First-principles data

- c-SrTiO<sub>3</sub>:H (Pm-3m) with H_O on 4.17% of O sites, 2.1×10²¹ cm⁻³, periodic array of neutral dopants, at the undoped r2SCAN lattice, no spin-orbit coupling: TASK on r²SCAN geometries (remark: the same calculation in HSE06 missed its lab check) calculated change in the band gap on doping (between the host-like band edges) 0.284 eV
- Si-substituted AlAs (F-43m, 3.12% Si occupancy on the As site, 6.8×10²⁰ cm⁻³), periodic array of neutral dopants, at the undoped r2SCAN lattice, no spin-orbit coupling: HSE06 on r²SCAN geometries (remark: this method missed its lab check) calculated change in the band gap on doping (between the host-like band edges) -0.143 eV
- tin-doped diamond (Fd-3m, 0.781% of C sites substituted, 1.4×10²¹ cm⁻³), periodic array of neutral dopants, at the undoped r2SCAN lattice, no spin-orbit coupling: TASK on r²SCAN geometries (remark: the same calculation in HSE06 missed its lab check) calculated change in the band gap on doping (between the host-like band edges) -0.391 eV
- Mg-substituted GaSb (F-43m, 1.56% Mg occupancy on the Ga site, 2.7×10²⁰ cm⁻³), periodic array of neutral dopants, at the undoped r2SCAN+rVV10 lattice, no spin-orbit coupling: r2SCAN (remark: the same calculation in HSE06 missed its lab check) calculated change in the band gap on doping (between the host-like band edges) 0.003 eV
- Zn<sub>2</sub>SnO<sub>4</sub> (P<sub>4122</sub>):Mo_Sn 25%, 3.1×10²¹ cm⁻³, periodic array of neutral dopants, at the undoped r2SCAN lattice, no spin-orbit coupling: r2SCAN (remark: not checked against measurements; other states lie between the host-like edges) calculated change in the band gap on doping (between the host-like band edges) 0.319 eV
- InSb (F-43m) with Sn on 3.12% of the Sb sites (4.5×10²⁰ cm⁻³), periodic array of neutral dopants, at the undoped r2SCAN+rVV10 lattice, no spin-orbit coupling: TASK on r²SCAN geometries (remark: the same calculation in HSE06 missed its lab check) calculated change in the band gap on doping (between the host-like band edges) -0.032 eV